DFT results

According to ωB97M-V/SMD//B3LYP-D4 with no outer waters, aqueous [HfCl6]²⁻ (octahedral, singlet) has a Wiberg bond order of the Hf–Cl bond of 0.72.